First-principles data

* Ti4WCo3 (P4/mmm), (110) surface, 4.3 Å film: DFT-PBEsol calculated band gap E_g 0.00 eV
* tetragonal La-Ir-In compound LaIr2In2 (100) (I4/mmm), d_slab = 4.3 Å: DFT-HSE06 calculated band gap E_g 0.00 eV
* LaFeSi3 (I4mm): DFT-HSE06 calculated band gap E_g 0.00 eV
* tetragonal Zr-Ti-Co-Pd compound ZrTiCoPd (P4mm): DFT-HSE06 calculated band gap E_g 0.00 eV